DFT results

DFT-HSE06 gives Mo adatom on free-standing monolayer 2H-WSe2 (remark: the same atoms are lower as another defect; such sites, shapes and spins missed their lab check) a vertical distance of Mo above the outermost atomic plane, charge 0 of 2.28 Å and a Bader charge of the Mo atom in charge state 0 of 0.29 e.